Computed values

Task: estimate the LDA result for Y-doped wurtzite Al0.67Sc0.33N with Y on 16.7% of cation sites ((0001) film, 0% biaxial strain, one Al24Sc16Y8N48 SQS) (remark: the same calculation in r2SCAN+rVV10 missed its lab check).
Answer: electromechanical coupling factor kt² 33.2 %

Task: estimate the PBE0-D3(BJ) result for the gas-phase reaction AlH2(vinyl) → AlH + C2H4 (remark: not checked against measurements).
Answer: 298 K reaction enthalpy 128.5 kJ/mol and ΔS(298 K, 1 bar) for the reaction 119 J/(mol K)

Task: estimate the transition-state theory on ωB97M-V//r²SCAN+rVV10 result for the etch step (*N)2SiF2 + H2O(g) → (*N)SiF2(OH) + *NH (H2O breaking the Si-N back bond; once the site has reacted with 1 HF; the site also has a dative bond to *NH2) on β-Si3N4(0001) with surface densities of 6.0 NH2/nm² and 6.0 NH/nm² (surface area of 1.50 nm² per cell) (remark: r2SCAN+rVV10 missed its lab check on barriers; a higher saddle may lie on the way).
Answer: log10(rate/s⁻¹) per free site, from the gas at 1 Torr and 25 °C -8.4, log10(rate/s⁻¹) per free site, from the gas at 1 Torr and 250 °C -4.2, log10(rate/s⁻¹) per free site, from the gas at 1 Torr and 600 °C -1.9, log10 of the kinetic constant in s⁻¹ for the adsorbed molecule passing over the barrier at 25 °C -6.2, log10 of the kinetic constant in s⁻¹ for the adsorbed molecule passing over the barrier at 250 °C 1.5 and log10 of the kinetic constant in s⁻¹ for the adsorbed molecule passing over the barrier at 600 °C 5.5

Task: estimate the PBEsol ΔSCF on r²SCAN+rVV10 geometries result for a Mo atom (bonded to 6 F, and to O of the surface) of intact adsorbed MoF6 on bare amorphous InGaZnO4 (coverage 0.86 per nm²) (remark: its lab check passed, but had no case like this; one small patch, and a learned potential made the glass; partly dissociated, with a bond stretched by over 18%; its calibration, in a metal, may not carry over; a bond of the surface opens; less sure, as electrons probably drifted into a level that the hole pulls down; functionals disagree widely; less sure for a transition metal in a compound).
Answer: Mo 3d5/2 XPS binding energy referred to the vacuum level of the surface before adsorption and calibrated to a single measured peak 239.75 eV

Q: What does r²SCAN ΔSCF on r²SCAN+rVV10 geometries give for a Hf atom (in C11H13Hf; bonded to H and 11 C, and to 3 Mo of the surface) of reacted HfCp2Me2 (split into C11H13Hf (on Mo) and CH3 (on Mo)) on pristine molybdenum (110) substrate (adsorption density 0.89 nm⁻²) (remark: its lab check passed, but had no case like this; its calibration, in a metal, may not carry over; other products may be lower; less sure for a transition metal in a compound)?
A: The Hf 4f7/2 XPS peak position on a Fermi-referenced binding-energy scale calibrated with one measured line is 15.45 eV.

Task: estimate the r²SCAN+rVV10 result for the reaction O(g) → O(surface) on aluminum (110) surface, bare before adsorption, with 1.1 × 10¹⁴ O atoms/cm² adsorbed (surface area of 0.90 nm² per cell) (remark: this method missed its lab check).
Answer: mean reaction energy between zero coverage and this coverage -7.09 eV

Task: estimate the HSE result for an adatom of Na on free-standing monolayer 2H-MoTe2 (remark: the defect holds the carrier little better than the perfect sheet does; a charge is only barely stable; such values missed their lab check).
Answer: (0/−) charge transition level above the VBM 1.54 eV, (0/−) charge transition level below the CBM 0.03 eV and vacuum-aligned ε(0/-1) -3.68 eV

Q: What does HSE06 ΔSCF on r²SCAN+rVV10 geometries give for a Hf atom (in ClH2HfO2; bonded to 2 O and Cl, and to 2 O of the surface) of the adsorbed product of the step O-HfCl2(OH)* + H2O → O-HfCl(OH)2* + HCl (earlier: HfCl4 binds at O-H and loses Cl as HCl, then H2O replaces the grafted group's Cl with OH, releasing HCl) on (101) surface of α-cristobalite SiO2 with a single-silanol density of 4.9 nm⁻² (adsorption density 0.61 nm⁻²) (remark: its lab check passed, but had no case like this; its calibration, in a metal, may not carry over; the product may have lower forms; less sure for a transition metal in a compound)?
A: The Hf 4f7/2 XPS binding energy referred to the vacuum level of the surface before adsorption and calibrated to a single measured peak is 23.13 eV.